At the DFT (PBEsol) level, rhombohedral TiGaO₃ (R3c) shows a density of states within about 0.4 eV of the Fermi level of 0.518 states/eV per atom, a spin polarisation near the Fermi level of 92.33 % and a largest spin moment on one atom of 0.658 μB.
At the DFT (PBEsol) level, O incorporated on the N sublattice (O_N) (site 1 of 4) in trigonal Ti₃Mo₃C₂N₄ (P3m1) (25% O) shows a density of states within about 0.4 eV of the Fermi level of 0.500 states/eV per atom.
According to DFT-LDA, substitutional Hf (Hf_Fe) in bcc elemental iron (Im-3m) (12.5% Hf) has a density of states within about 0.4 eV of the Fermi level of 0.866 states/eV per atom, a spin polarisation near the Fermi level of 15.20 %, a net spin moment of the cell of 13.08 μB and a largest spin moment on one atom of 2.183 μB.
At the rev-vdW-DF2 level, Ta incorporated on the W sublattice (Ta_W) (site 3 of 4) in monoclinic ordered WS₀.₇₅Te₁.₂₅ (Pm) (12.5% Ta) shows a density of states within about 0.4 eV of the Fermi level of 0.344 states/eV per atom.
According to DFT (PBE), a neutral B interstitial defect (Bᵢ) in B19′ NiTi (under -1.5% of biaxial strain in the (010) plane, 24-atom cell) has a density of states within about 0.4 eV of the Fermi level of 0.915 states/eV per atom.
At the r2SCAN meta-GGA level, Sb incorporated on the As sublattice (Sb_As) (next to 3 Al and 1 Ga) in trigonal Ga₄Al₃BN₄As₄ (P3m1) (1 in 8) shows a density of states within about 0.4 eV of the Fermi level of 0.133 states/eV per atom.
At the optB88-vdW level, orthorhombic Ru₅Rh (Pmm2) shows a density of states within about 0.4 eV of the Fermi level of 0.941 states/eV per atom.
At the DFT (PBE) level, Mn2CoCuSb2 (P-4m2) shows a density of states within about 0.4 eV of the Fermi level of 0.336 states/eV per atom, a spin polarisation near the Fermi level of 60.34 % and a largest spin moment on one atom of 3.516 μB.